Simulation summary

Within DFT-LDA, Sb substituting for Hg in wurtz-stannite Cu2HgSiS4 (1 in 4) is found to have a calculated max. energy gap near EF of 0.545 eV and a calculated HOMO-LUMO energy gap ΔEHL of 0.000 eV.